{"formula": "Pd₃Y₂Zn", "sg": "P4/mmm, no. 123", "xc": "SG4", "remark": "doubtful: the k-mesh, or the interpolation on it, may be too coarse", "density of states within about 0.2 eV of the Fermi energy [states/eV per atom]": 0.496}